Computed values

With RPBE on rescaled r2SCAN geometries, we obtain for a free-standing 3 nm thick (110) film of Ir [Fm-3m] (22 atomic layers, 300 K, current along [001]) (remark: not checked against measurements) a G_ball/W (ΔE_F = -0.2 eV) of 46.5 G₀/nm, a G_ball/W (ΔE_F = -0.1 eV) of 49.4 G₀/nm, a G_ball/W (ΔE_F = +0.1 eV) of 51.6 G₀/nm and a G_ball/W (ΔE_F = +0.2 eV) of 53.3 G₀/nm. With PBEsol + non-self-consistent spin-orbit coupling on rescaled r2SCAN geometries, we obtain for a freestanding (0001) thin film (t = 2.16 nm) of TaN (tantalum mononitride) [P-6m2] (15-atomic-layer slab, Ta termination on both surfaces, 300 K, current ∥ [11-20]) (remark: not checked against measurements; functionals differ widely on its moments) a G_ball/W (ΔE_F = -0.2 eV) of 10.6 G₀/nm, a G_ball/W (ΔE_F = -0.1 eV) of 9.64 G₀/nm, a G_ball/W (ΔE_F = +0.1 eV) of 6.88 G₀/nm and a G_ball/W (ΔE_F = +0.2 eV) of 5.70 G₀/nm. Calculations on a freestanding (111) thin film (t = 1.18 nm) of Al3Sc (scandium trialuminide) [Pm-3m] (5-atomic-layer slab, ordered O adsorption on the top side at a coverage of 3.5 × 10¹⁴ atoms/cm², conduction along [1-21] at 300 K) with r2SCAN (remark: not checked against measurements) yield a G_ball/W (ΔE_F = -0.2 eV) of 5.83 G₀/nm, a G_ball/W (ΔE_F = -0.1 eV) of 5.36 G₀/nm, a G_ball/W (ΔE_F = +0.1 eV) of 5.16 G₀/nm and a G_ball/W (ΔE_F = +0.2 eV) of 5.18 G₀/nm. Calculations on a freestanding (111) thin film (t = 1.23 nm) of CoSi2 (cobalt disilicide) [Fm-3m] (12 atomic layers thick, terminated on each side by Si 0.77 Å above the next Co plane before relaxation, ordered top-side N adsorption at 8.2×10¹⁴ atoms/cm², [10-1] transport at 300 K) with RPBE on rescaled r2SCAN geometries (remark: not checked against measurements) yield a G_ball/W (ΔE_F = -0.2 eV) of 10.5 G₀/nm, a G_ball/W (ΔE_F = -0.1 eV) of 10.7 G₀/nm, a G_ball/W (ΔE_F = +0.1 eV) of 10.0 G₀/nm and a G_ball/W (ΔE_F = +0.2 eV) of 8.93 G₀/nm. Calculations on a freestanding (10-10) thin film (t = 0.84 nm) of MoP (molybdenum monophosphide) [P-6m2] (6-atomic-layer slab, asymmetrically terminated, topmost layer P, 300 K, J ∥ [1-210]) with r2SCAN (remark: not checked against measurements) yield a G_ball/W (ΔE_F = -0.2 eV) of 6.96 G₀/nm, a G_ball/W (ΔE_F = -0.1 eV) of 7.19 G₀/nm, a G_ball/W (ΔE_F = +0.1 eV) of 7.91 G₀/nm and a G_ball/W (ΔE_F = +0.2 eV) of 6.96 G₀/nm. Calculations on a freestanding (111) thin film (t = 1.07 nm) of NiAl (nickel monoaluminide) [Pm-3m] (13 atomic planes, Al termination on each side, ordered N adsorption on the top surface at 7.1 atoms nm⁻², [1-21] transport at 300 K) with PBEsol on rescaled r2SCAN geometries (remark: not checked against measurements) yield a width-normalized ballistic conductance of 9.12 G₀/nm, an area-normalized ballistic conductance of 0.658 ×10¹⁵ S/m², a ratio of ballistic conductance per cross-sectional area to that of the bulk of 0.627, a conductivity relative to bulk at the same constant relaxation time of 0.400 and a ballistic conductance ratio G/G_clean (same crystallographic direction) of 0.964. Calculations on a freestanding (110) thin film (t = 0.94 nm) of Rh (metallic rhodium) [Fm-3m] (7-monolayer film, J ∥ [001], 300 K) with PBEsol + non-self-consistent spin-orbit coupling on rescaled r2SCAN geometries (remark: not checked against measurements; functionals differ widely on its moments) yield a width-normalized ballistic conductance of 17.6 G₀/nm, an area-normalized ballistic conductance of 1.46 ×10¹⁵ S/m², a ratio of ballistic conductance per cross-sectional area to that of the bulk of 0.621 and a conductivity relative to bulk at the same constant relaxation time of 0.340. With r2SCAN, we obtain for a freestanding (110) thin film (t = 3.05 nm) of NiSi2 (nickel disilicide) [Fm-3m] (16-monolayer film, J ∥ [1-10], 300 K) (remark: not checked against measurements) a G_ball/W (ΔE_F = -0.2 eV) of 15.2 G₀/nm, a G_ball/W (ΔE_F = -0.1 eV) of 16.3 G₀/nm, a G_ball/W (ΔE_F = +0.1 eV) of 16.9 G₀/nm and a G_ball/W (ΔE_F = +0.2 eV) of 19.3 G₀/nm. With RPBE on rescaled r2SCAN geometries, we obtain for a freestanding (111) thin film (t = 0.69 nm) of Al (aluminium) [Fm-3m] (3-atomic-layer slab, ordered Cl adsorption on the top side at a coverage of 7.3 × 10¹⁴ atoms/cm², conduction along [1-21] at 300 K) (remark: not checked against measurements; partly reconstructed from the ideal cut; the adsorbed atoms are so close that they probably repel and overlap) a width-normalized ballistic conductance of 13.3 G₀/nm, an area-normalized ballistic conductance of 1.46 ×10¹⁵ S/m², a ratio of ballistic conductance per cross-sectional area to that of the bulk of 0.985, a conductivity relative to bulk at the same constant relaxation time of 0.838 and a ballistic conductance ratio G/G_clean (same crystallographic direction) of 1.22. Calculations on a freestanding (010) thin film (t = 0.41 nm) of TiSi2 (titanium disilicide) [Fddd] ([10-1] transport at 300 K, thickness of 6 atomic layers, both outermost layers Si, each 0.72 Å from the subsurface Ti layer as cut, lattice parameters ordered a < b < c) with PBEsol on rescaled r2SCAN geometries (remark: not checked against measurements; partly reconstructed from the ideal cut; very sensitive to the Fermi level) yield a width-normalized ballistic conductance of 1.30 G₀/nm, an area-normalized ballistic conductance of 0.246 ×10¹⁵ S/m², a ratio of ballistic conductance per cross-sectional area to that of the bulk of 0.420 and a conductivity relative to bulk at the same constant relaxation time of 0.148. With RPBE on rescaled r2SCAN geometries, we obtain for a free-standing 0.71 nm thick (0001) film of WC [P-6m2] (5 atomic layers, both faces W-terminated, 300 K, current along [1-100]) (remark: not checked against measurements) a width-normalized ballistic conductance of 5.17 G₀/nm, an area-normalized ballistic conductance of 0.560 ×10¹⁵ S/m², a ratio of ballistic conductance per cross-sectional area to that of the bulk of 2.04 and a conductivity relative to bulk at the same constant relaxation time of 1.92. Calculations on a freestanding (110) thin film (t = 1.48 nm) of RuAl (ruthenium monoaluminide) [Pm-3m] (7-monolayer film, J ∥ [1-10], 300 K) with RPBE on rescaled r2SCAN geometries (remark: not checked against measurements; functionals differ widely on its moments) yield a width-normalized ballistic conductance of 16.8 G₀/nm, an area-normalized ballistic conductance of 0.869 ×10¹⁵ S/m², a ratio of ballistic conductance per cross-sectional area to that of the bulk of 0.655 and a conductivity relative to bulk at the same constant relaxation time of 0.543. With r2SCAN, we obtain for a free-standing 0.57 nm thick (110) film of CuAl2 [I4/mcm] (5 atomic layers, both faces Al-terminated and cut 1.35 Å above the next Al layer, 300 K, current along [001]) (remark: not checked against measurements) a G_ball/W (ΔE_F = -0.2 eV) of 4.29 G₀/nm, a G_ball/W (ΔE_F = -0.1 eV) of 4.92 G₀/nm, a G_ball/W (ΔE_F = +0.1 eV) of 6.39 G₀/nm and a G_ball/W (ΔE_F = +0.2 eV) of 6.72 G₀/nm. Calculations on a freestanding (100) thin film (t = 0.69 nm) of ZrN (zirconium mononitride) [Fm-3m] (3-monolayer film, J ∥ [001], 300 K) with r2SCAN (remark: not checked against measurements) yield a width-normalized ballistic conductance of 8.12 G₀/nm, an area-normalized ballistic conductance of 0.916 ×10¹⁵ S/m², a ratio of ballistic conductance per cross-sectional area to that of the bulk of 0.872 and a conductivity relative to bulk at the same constant relaxation time of 0.770. Calculations on a freestanding (110) thin film (t = 2.24 nm) of W (wolfram) [Im-3m] (10-monolayer film, J ∥ [1-1-1], 300 K) with PBEsol on rescaled r2SCAN geometries (remark: not checked against measurements) yield a width-normalized ballistic conductance of 30.7 G₀/nm, an area-normalized ballistic conductance of 1.07 ×10¹⁵ S/m², a ratio of ballistic conductance per cross-sectional area to that of the bulk of 1.12 and a conductivity relative to bulk at the same constant relaxation time of 0.934. With PBEsol on rescaled r2SCAN geometries, we obtain for a freestanding (11-20) thin film (t = 0.27 nm) of Ru (ruthenium metal) [P6_3/mmc] (2-monolayer film, J ∥ [0001], 300 K) (remark: not checked against measurements; functionals differ widely on its moments) a width-normalized ballistic conductance of 3.92 G₀/nm, an area-normalized ballistic conductance of 1.13 ×10¹⁵ S/m², a ratio of ballistic conductance per cross-sectional area to that of the bulk of 0.667 and a conductivity relative to bulk at the same constant relaxation time of 0.217. Calculations on a freestanding (100) thin film (t = 1.1 nm) of Mo (molybdenum) [Im-3m] (7-atomic-layer slab, ordered N adsorption on the top side at a coverage of 10.1 × 10¹⁴ atoms/cm², conduction along [001] at 300 K) with r2SCAN (remark: not checked against measurements; magnetic here, unlike the bulk, perhaps spuriously; another spin state competes) yield a G_ball/W (ΔE_F = -0.2 eV) of 11.0 G₀/nm, a G_ball/W (ΔE_F = -0.1 eV) of 11.2 G₀/nm, a G_ball/W (ΔE_F = +0.1 eV) of 12.2 G₀/nm and a G_ball/W (ΔE_F = +0.2 eV) of 11.6 G₀/nm. With RPBE on rescaled r2SCAN geometries, we obtain for a freestanding (110) thin film (t = 1.81 nm) of MoSi2 (moly disilicide) [I4/mmm] (8-atomic-layer slab, ordered F adsorption on the top side at a coverage of 5.6 × 10¹⁴ atoms/cm², conduction along [1-1-1] at 300 K) (remark: not checked against measurements) a G_ball/W (ΔE_F = -0.2 eV) of 8.31 G₀/nm, a G_ball/W (ΔE_F = -0.1 eV) of 7.12 G₀/nm, a G_ball/W (ΔE_F = +0.1 eV) of 5.23 G₀/nm and a G_ball/W (ΔE_F = +0.2 eV) of 5.43 G₀/nm. With PBEsol on rescaled r2SCAN geometries, we obtain for a freestanding (100) thin film (t = 0.64 nm) of TiN (titanium mononitride) [Fm-3m] (3-atomic-layer slab, ordered N adsorption on the top side at a coverage of 5.6 × 10¹⁴ atoms/cm², conduction along [001] at 300 K) (remark: not checked against measurements) a G_ball/W (ΔE_F = -0.2 eV) of 5.71 G₀/nm, a G_ball/W (ΔE_F = -0.1 eV) of 6.76 G₀/nm, a G_ball/W (ΔE_F = +0.1 eV) of 6.84 G₀/nm and a G_ball/W (ΔE_F = +0.2 eV) of 7.56 G₀/nm. Calculations on a freestanding (111) thin film (t = 1.22 nm) of CoAl (cobalt monoaluminide) [Pm-3m] (15-atomic-layer slab, Al termination on both surfaces, 300 K, current ∥ [10-1]) with PBEsol (remark: not checked against measurements) yield a width-normalized ballistic conductance of 8.06 G₀/nm, an area-normalized ballistic conductance of 0.511 ×10¹⁵ S/m², a ratio of ballistic conductance per cross-sectional area to that of the bulk of 1.17 and a conductivity relative to bulk at the same constant relaxation time of 0.967. With r2SCAN, we obtain for a freestanding (112) thin film (t = 1.14 nm) of Al3Ti (titanium trialuminide) [I4/mmm] (D022 structure, 5 atomic layers, 300 K, current along [11-1]) (remark: not checked against measurements; magnetic here, unlike the bulk, perhaps spuriously; functionals differ widely on its moments) a width-normalized ballistic conductance of 6.27 G₀/nm, an area-normalized ballistic conductance of 0.425 ×10¹⁵ S/m², a ratio of ballistic conductance per cross-sectional area to that of the bulk of 0.825, a conductivity relative to bulk at the same constant relaxation time of 0.530 and a G↑/(G↑ + G↓) in the ballistic limit (↑ = majority spin) of 54 %. With PBEsol + non-self-consistent spin-orbit coupling on rescaled r2SCAN geometries, we obtain for a freestanding (110) thin film (t = 1.91 nm) of IrAl [Pm-3m] (9-monolayer film, J ∥ [001], 300 K) (remark: not checked against measurements) a G_ball/W (ΔE_F = -0.2 eV) of 13.6 G₀/nm, a G_ball/W (ΔE_F = -0.1 eV) of 12.1 G₀/nm, a G_ball/W (ΔE_F = +0.1 eV) of 11.4 G₀/nm and a G_ball/W (ΔE_F = +0.2 eV) of 10.6 G₀/nm. Calculations on a freestanding (112) thin film (t = 1.74 nm) of TaP (tantalum monophosphide) [I4_1md] (16-atomic-layer slab, asymmetrically terminated, topmost layer Ta, 300 K, J ∥ [1-10]) with RPBE on rescaled r2SCAN geometries (remark: not checked against measurements; functionals differ widely on its moments) yield a width-normalized ballistic conductance of 3.33 G₀/nm, an area-normalized ballistic conductance of 0.147 ×10¹⁵ S/m², a ratio of ballistic conductance per cross-sectional area to that of the bulk of 2.76, a conductivity relative to bulk at the same constant relaxation time of 0.994 and a G↑/(G↑ + G↓) in the ballistic limit (↑ = majority spin) of 39 %. With PBEsol on rescaled r2SCAN geometries, we obtain for a freestanding (001) thin film (t = 2.36 nm) of NbAs (niobium monoarsenide) [I4_1md] (16-atomic-layer slab, asymmetrically terminated, topmost layer Nb, 300 K, J ∥ lower-σ in-plane <100> axis) (remark: not checked against measurements) a G_ball/W (ΔE_F = -0.2 eV) of 11.5 G₀/nm, a G_ball/W (ΔE_F = -0.1 eV) of 10.2 G₀/nm, a G_ball/W (ΔE_F = +0.1 eV) of 6.13 G₀/nm and a G_ball/W (ΔE_F = +0.2 eV) of 5.25 G₀/nm.